Computed values

crystal	space group	system	functional	remark	result
porous organosilicate glass (SiCOH) with two methyl groups to three Si (modelled as Si27C18O45H54)	-	reaction Si-CH3 + HF → Si-F + CH4 of one molecule with one Si-CH3 bond, at one 1.84 Å bond picked as typical, with the attacked Si bonded to 3 O and 1 C, and the leaving C to 3 H and 1 Si at angles of 111°, 111° and 111° to the bond, with the molecule beside it, before it reacts	r²SCAN+rVV10	the glass is a bond-switching model	Si···C separation of the attacked centre and the leaving atom 1.83 Å; Si–F distance (attacked atom to the molecule's F) 3.13 Å; F(molecule)–H(transferred) distance 0.97 Å; distance of the transferred hydrogen atom from the leaving carbon atom 2.93 Å
2H-MoSe$_{2}$	P6$_{3}$/mmc	$\mathrm{Na_{Mo}}$	DD-RSH-CAM	a further charge may be stable	maximum stable charge state 0.00 e
amorphous In-Ga-Zn oxide (In:Ga:Zn = 1:1:2)	-	Zn atom (bonded to 4 O at 1.83 to 2.21 Å), defect-free, quenched sample 1	HSE06 on r²SCAN geometries	such values missed their lab check; a learned potential made the glass	⁶⁷Zn quadrupole coupling constant (C_Q) -36.8 MHz
non-crystalline In–Ga–Zn oxide with [In]:[Ga]:[Zn] = 1:3:6	-	O atom (bonded to 2 Ga and 1 Zn; 2.91 Å from the defect) at interstitial H (charge +1; as a hydroxyl; nearest metals Zn at 2.5 Å, Zn at 2.5 Å, In at 2.7 Å, Ga at 2.9 Å and Zn at 3.0 Å)	HSE06 on r²SCAN geometries	such values missed their lab check; a learned potential made the glass; the structure isn't a minimum in HSE06	¹⁷O quadrupole coupling C_Q (eQV_zz/h) -4.93 MHz
one C atom on free-standing graphene with a six-atom hole (one ring) whose 6 rim atoms are replaced by N	-	-	r²SCAN+rVV10	r2SCAN+rVV10 missed the one such barrier measured; the atom falls into the opening, which then holds it; changing places with one of the sheet's atoms may be far easier	E$_{a}$ for sheet penetration from the landing site 0.00 eV
an O vacancy near the interface of amorphous Al2O3 on bixbyite In2O3(001)	-	2.4 Å into the bixbyite In2O3 from interface 1, at a site bonded to 4 In	TASK	one site in one model; the same calculation in HSE06 missed its lab check	ε(+2/0) above E$_{V}$ of bixbyite In$_{2}$O$_{3}$ 2.07 eV
one molecule of H$_{2}$ on a suspended single-layer h-BN nanosheet with a V$_{6}$ pore (one hexagon removed) whose 6 edge atoms are each decorated with one H	-	in its physisorption well	r²SCAN+rVV10	-	shortest contact distance d$_{min}$ from H in the molecule to B in the sheet 3.34 Å; H-H bond length in the molecule 0.744 Å; displacement of the most displaced sheet atom 0.31 Å; total spin magnetic moment 0.00 μB
one tantalum atom on an unsupported, defect-free monolayer of 1T-HfSe$_{2}$	-	-	RPBE on r²SCAN+rVV10 geometries	the same calculation in r2SCAN+rVV10 missed its lab check; may not be converged	−ΔE$_{ads}$ at the most stable site, relative to the free atom 4.39 eV; energy of the transition state for crossing the sheet, with the free atom as zero -3.09 eV
Cu vacancy on the Al/Cu-terminated (001) surface of C2/m CuAl	-	ideal cut, lowest-energy termination, cell with β = 125°	PBEsol	the same calculation in r2SCAN missed its lab check on pure metals' adatoms; a lower path may exist	migration barrier across [0$\bar{1}$0] 1.87 eV; E$_{f}$ + E$_{m}$, diffusion ⊥ [0$\bar{1}$0], stoichiometric, 300 °C 2.03 eV
wurtzite ZnO with Be on 25% of the cation sites	-	(0001) film at +2% biaxial strain, one quasi-random Zn36Be12O48 cell	r²SCAN+rVV10	-	mass per unit volume 5.326 g/cm3; effective polar phonon frequency for E ⊥ c 429 cm⁻¹; effective frequency of polar phonons polarised along c 404 cm⁻¹
low-density non-crystalline InGaZnO$_{4}$ (mass density 5.24 g/cm³)	-	O atom (bonded to 2 Ga and 1 Zn; 2.35 Å from the defect) at an O vacancy holding two H (charge +2; as one H on metal and a hydroxyl; the missing O was bonded to 2 In and 1 Ga; nearest metals Ga at 1.8 Å, In at 2.3 Å, In at 2.4 Å, Ga at 3.2 Å and In at 3.4 Å)	r2SCAN	such values missed their lab check; a learned potential made the glass	¹⁷O quadrupole coupling C_Q (eQV_zz/h) 5.08 MHz; EFG asymmetry parameter η 0.70
quartz (SiO$_{2}$)	P3$_{2}$21	nearest-neighbor $\mathrm{C_{O}}$–$\mathrm{K_{i}}$ pair, charge 0, C1 symmetry	PBEsol at r²SCAN's lattice	-	average C–Si bond length over 3 bonds to the defect C 1.833 Å
non-crystalline In–Ga–Zn oxide with [In]:[Ga]:[Zn] = 3:2:1	-	O atom (of a hydroxyl; neighbours Ga at 1.89 Å (which has 3 O), In at 2.13 Å (6 O); H at 1.008 Å; 1.01 Å from the defect) at an O vacancy holding two H (charge +2; as one H on metal and a hydroxyl; the missing O was bonded to 2 In, 1 Ga and 1 Zn; nearest metals Ga at 1.9 Å, Zn at 2.4 Å, In at 2.7 Å, In at 3.0 Å and In at 3.7 Å)	r²SCAN ΔSCF	a learned potential made the glass; without the cell's charged background, about 0.2 eV higher per unit of positive charge	ΔBE(O 1s) relative to the O mean in the defect-free film 1.57 eV
cubic Ta	Im$\bar{3}$m	random substitution of tantalum by silicon, 6.0 per 100 lattice sites, atoms at rest, averaged over directions	LDA + Kubo-Greenwood on PBEsol geometries	not checked against measurements	residual electrical resistivity 30.8 μΩ-cm; residual resistivity per unit defect concentration 5.1 μΩ cm per % of sites
amorphous AlOF	-	ligand transfer F* + AlCl(CH3)2 → CH3* + AlFCl(CH3), which hands CH3 to a top Al atom (originally bonded to 4 F and 2 O), 1.39 nm² cell	HSE06-D3(BJ)//r²SCAN+rVV10	r2SCAN+rVV10 missed its lab check on barriers; a higher saddle may lie on the way; a lower path may exist; one site of one small amorphous model; other bonds change too; the barrier may be largely the molecule's release from another site; the starting site has a lower form	activation energy E$_{a}$, referenced to the adsorbed state 2.03 eV
wurtzite AlN co-doped with Zn (16.7% of cation sites) and Hf (16.7% of cation sites)	-	(0001) film at +1% biaxial strain, one quasi-random Al32Zn8Hf8N48 cell, single domain	r²SCAN+rVV10	-	clamped-ion piezoelectric constant e33 -0.53 C m⁻²; ionic contribution to the piezoelectric coefficient e33 2.93 C m⁻²; C33 at fixed internal atomic coordinates 402 GPa
gaseous SiCl2(NiPr2)	-	name: dichloro(diisopropylamido)silicon	binary-encounter-Bethe (BEB) theory on Hartree-Fock orbitals with an ωB97M-V threshold	not checked against measurements	total ionisation cross section σ$_{ion}$ for 8 eV electrons 0.0766 Å²; total ionisation cross section σ$_{ion}$ for 10 eV electrons 0.365 Å²; total ionisation cross section σ$_{ion}$ for 12 eV electrons 0.781 Å²; total ionisation cross section σ$_{ion}$ for 15 eV electrons 2.72 Å²; total ionisation cross section σ$_{ion}$ for 20 eV electrons 8.53 Å²; total ionisation cross section σ$_{ion}$ for 30 eV electrons 17.2 Å²
AlB2-type VB$_{2}$	-	(0001) top surface, current along [11-20], single crystal with fully diffuse surfaces	r²SCAN + a Boltzmann size-effect model	not checked against measurements; its bulk resistivity comes from a calculation that missed its lab check	resistivity at 295 K for a film thickness of 5 nm 19.1 μΩ-cm; resistivity at 295 K for a film thickness of 10 nm 14.0 μΩ-cm; resistivity at 295 K for a film thickness of 20 nm 11.3 μΩ-cm
shandite Ni$_{3}$Sn$_{2}$S$_{2}$	-	r2SCAN structure	HSE06	-	product of bulk resistivity and electron mean free path for current along a, with constant mean free path 13.9 ×10⁻¹⁶ Ω m²; ρ₀λ product along c (constant mean free path approximation) 26.5 ×10⁻¹⁶ Ω m²; ρλ product (constant mean free path, from the direction-averaged conductivity) 16.5 ×10⁻¹⁶ Ω m²
bare W(110)	-	Mo(CO)6 adsorbed on a full inhibitor layer of acetic acid (bound by AcOH → C2H3O2* + ½ H2; 7.4 per nm²), less one molecule per cell,, 1.48 nm² cell	r²SCAN+rVV10	-	d(O_mol···H_inh), shortest 2.63 Å; Δz of the precursor's Mo from the undisturbed layer's top heavy atom, positive above it 4.4 Å; net Bader charge on the adsorbed molecule -0.13 e
gas-phase dissociative electron attachment e⁻ + AlMe(NMe2) → AlMe + NMe2⁻	-	-	r²SCAN-D4//ωB97X-D3(BJ)	not checked against measurements	0 K thermochemical limit for the reaction 2.10 eV
adsorbate-free Rh (111) facet	-	I atom (bonded to 3 Rh of the surface; one of 2 alike) of reacted SiH2I2 (split into SiH (on Rh), H (on Rh) and 2 × I (on Rh)), coverage 1.01 per nm²	RPBE ΔSCF on r²SCAN+rVV10 geometries	not checked against measurements; other products may be lower	I 3d5/2 binding energy shift relative to I bonded to Si in gas-phase SiH$_{2}$I$_{2}$ (work function of the adsorbate-free surface added) -1.84 eV
single Rh atom on freestanding 1H-phase MoTe$_{2}$ monolayer with two Te vacancies on opposite faces at nearest sites	-	-	RPBE on r²SCAN+rVV10 geometries	not checked against measurements; leaving the opening costs more	out-of-plane migration barrier through the layer, starting at the deepest site 0.42 eV
hexagonal Hf$_{5}$GaSn$_{3}$	P6$_{3}$/mcm	r2SCAN structure	LAK + Boltzmann transport with a constant mean free path	not checked against measurements	three-axis average of the transverse orbital MR at a field-mean free path product of 100 T nm 4.1 %; three-axis average of the transverse orbital MR at a field-mean free path product of 1000 T nm 77 %; three-axis-averaged longitudinal orbital magnetoresistance at Bλ = 100 T·nm 1.5 %; three-axis-averaged longitudinal orbital magnetoresistance at Bλ = 1000 T·nm 20 %
Ir(111)/bcc Ta(110) CSL heterointerface containing B	-	one solute atom per 0.77 nm², matched at 6:5 surface cells, rotated by 19.5°, Ta strained by 0.8% and -1.3%	RPBE	the same calculation in r2SCAN missed its lab check; an idealized interface, with no sites tried inside the Ta; the conductor would break within itself first	Rice-Wang change in work of separation per solute atom, solute on the Ta fracture surface (negative if embrittling) -0.37 eV
zinc-blende SiGe	-	$\mathrm{Ru_{Si}}$, an ordered alloy, in its lowest form at each charge	DD-r²SCAN	the same atoms are lower as another defect; not checked against measurements	isotropic elastic dipole in charge state 0 (positive for lattice expansion) -0.4 eV
Si-I	-	$\mathrm{Cu_{Si}}$	r²SCAN with HSE06 band edges	a charge may not be stable; a further charge may be stable; this method missed its lab check	lowest stable charge state -2 e
tin substituting for a single rhodium atom 0.5 Å beneath the silicon-terminated (011) surface of RhSi in the MnP structure	-	axes b < a < c, Sn relaxes off the site	BEEF-vdW on rescaled rev-vdW-DF2 geometries	the same calculation in rev-vdW-DF2 missed its lab check on pure metals; reference state: a whole plane shifted sideways, so it may depend on the slab's size	segregation energy relative to the equivalent site 3.3 Å below the surface (negative if this site is favored) -1.70 eV
sinoite (Si$_{2}$N$_{2}$O)	-	nearest-neighbor $\mathrm{O_{N}}$–$\mathrm{V_{Si}}$ pair, in its lowest form at each charge	r2SCAN	not checked against measurements	ΔV$_{rel}$ (q = +1, E$_{F}$ = E$_{V}$) -11.8 Å³; relaxation volume in charge state +1 with the Fermi level at the conduction band minimum -1.1 Å³; gradient of formation energy against tensile biaxial strain, (001) plane, charge +1, p-type limit (E$_{F}$ at VBM) 306 meV/%; linear coefficient of E$_{f}$(ε) for uniaxial stress in the [100] direction, ε > 0 in tension, charge state +1, ε$_{F}$ at the VBM 104 meV/%
otherwise H-covered 3C-SiC(001)-2×1	-	band of the Si-H stretch of SiH bonded to two C and Si (one mode per cell) at the reacting site before the step C2H2(g) → C2H2* (at the two atoms of one dimer (bare Si and bare Si)), 1.5 nm² cell	rev-vdW-DF2	-	band position (harmonic approximation) 2141 cm⁻¹
aqueous cleavage of the Si-O bond of Si(OCH3)2(CH=CH2)-OCH3 by acid hydrolysis with H3O⁺	-	3 further explicit waters, etchant at 1 mol/L, associative path	B3LYP-D4/C-PCM	this method missed its lab check; probably too high, as the hydronium must stay beside the bond	G(top) − G(bottom) at 25 °C for the two points that set the ωB97M-V barrier 81.1 kJ mol⁻¹
rubidium–xenon neutral-atom pair in isolation	-	lowest electronic state found, head-on collision, by centre-of-mass energy	scalar-relativistic PBE0	not checked against measurements	closest-approach distance at 1 eV 2.824 Å; closest-approach distance at 3 eV 2.463 Å; closest-approach distance at 10 eV 2.061 Å; closest-approach distance at 30 eV 1.685 Å; closest-approach distance at 100 eV 1.286 Å; closest-approach distance at 300 eV 0.969 Å